Simulation summary

Crystal, Space group, Case, Theory, Remark, Added thermal resistivity at 300 K [m K/kW]
beta-Si3N4, P63/m, "O on N's site, 2c (on the threefold axis) N site, charge -1, no free-carrier scattering, 1e20 defects/cm³, averaged over directions", r2SCAN + T-matrix and Boltzmann transport, this method missed its lab check on dopants that give free carriers; the defect's scattering is probably a little low; this method makes the pure crystal's conductivity far too high, 3.9